Calculated properties

Q: What does DFT-r2SCAN give for Cu5Si2 (P63cm)?
A: The calculated energy band gap is 0.0 eV.

Task: estimate the DFT-HSE06 result for Fe3Tl2RbO6 (P2_1).
Answer: calculated energy band gap 3.2 eV

Task: estimate the DFT-r2SCAN result for Al4Ge3 (Fd-3m).
Answer: calculated energy band gap 0.0 eV

Q: What does DFT-r2SCAN give for InWBa3P4 (P-1)?
A: The calculated energy band gap is 0.1 eV.

Task: estimate the DFT-HSE06 result for IrRuBa3LiO9 (P6_3mc).
Answer: calculated energy band gap 1.8 eV

Q: What does DFT-HSE06 give for Zn3CaO4 (Cm)?
A: The calculated energy band gap is 3.0 eV.

Q: What does DFT-HSE06 give for dicobalt trioxide (C2/m)?
A: The calculated energy band gap is 2.7 eV.
Experiment gives Co2O3 (phase not stated) a band gap of 1.8 eV (approximate value).

Q: What does DFT-HSE06 give for Ag3B7O13Br (F-43c)?
A: The calculated energy band gap is 1.4 eV.

Task: estimate the r²SCAN+rVV10 result for Ga2SiS5 (P-1).
Answer: calculated energy band gap 2.4 eV

Q: What does DFT-r2SCAN give for MoHf3N6 (Pnma)?
A: The calculated energy band gap is 2.2 eV.

Q: What does DFT-PBEsol give for Nd2K2Sb2O (I4/mmm) (remark: 4f levels left out)?
A: The calculated energy band gap is 0.0 eV.

Task: estimate the DFT-r2SCAN result for TbFe4Si2 (Pnnm) (remark: 4f levels left out).
Answer: calculated energy band gap 0.0 eV

Q: What does DFT-r2SCAN give for VWCu2 (I4/mmm)?
A: The calculated energy band gap is 0.0 eV.

Q: What does DFT-HSE06 give for Tc3Pb2O8 (P2/m)?
A: The calculated energy band gap is 2.0 eV.

Task: estimate the HSE06+D3 result for IrBi2Se5 (C2/m).
Answer: calculated energy band gap 0.9 eV

Task: estimate the DFT-PBEsol result for PrH3 (Pnnm) (remark: 4f levels left out).
Answer: calculated energy band gap 0.9 eV

Task: estimate the r²SCAN+rVV10 result for MnSi2Bi (P1).
Answer: calculated energy band gap 0.0 eV

Task: estimate the DFT-HSE06 result for GeReTeS2 (P2_1/c).
Answer: calculated energy band gap 1.0 eV

Task: estimate the DFT-HSE06 result for BaSrAlTaO6 (F-43m).
Answer: calculated energy band gap 5.2 eV

Task: estimate the DFT-HSE06 result for NiCoO3 (R3).
Answer: calculated energy band gap 2.1 eV

Q: What does DFT-r2SCAN give for AuO2 (P21/c)?
A: The calculated energy band gap is 0.0 eV.

Task: estimate the DFT-HSE06 result for copper niobium sulfide (I-4).
Answer: calculated energy band gap 2.1 eV

Task: estimate the DFT-HSE06 result for quadruple perovskite Cr4Mn3LaO12.
Answer: calculated energy band gap 3.4 eV

Task: estimate the DFT-r2SCAN result for Y5Sb3O14 (Pm).
Answer: calculated energy band gap 3.0 eV

Task: estimate the DFT-HSE06 result for Rb3MnGa2O10H4 (P2).
Answer: calculated energy band gap 1.7 eV

Q: What does DFT-r2SCAN give for AgRuCoScSr (P2_1/m)?
A: The calculated energy band gap is 0.0 eV.

Task: estimate the DFT-r2SCAN result for Co3MnGe (R3m).
Answer: calculated energy band gap 0.0 eV

Task: estimate the r²SCAN+U result for ZnFe2V3O11 (P-1).
Answer: calculated energy band gap 0.7 eV

Q: What does DFT-r2SCAN give for TaRuAgO5 (Pbam)?
A: The calculated energy band gap is 0.5 eV.

Task: estimate the DFT-HSE06 result for MoZn3O6 (P31m).
Answer: calculated energy band gap 4.3 eV

Q: What does r²SCAN+rVV10 give for ScAs3Se6 (P2/m)?
A: The calculated energy band gap is 1.0 eV.

Q: What does DFT-HSE06 give for Mg3RhO6 (Ia-3)?
A: The calculated energy band gap is 1.3 eV.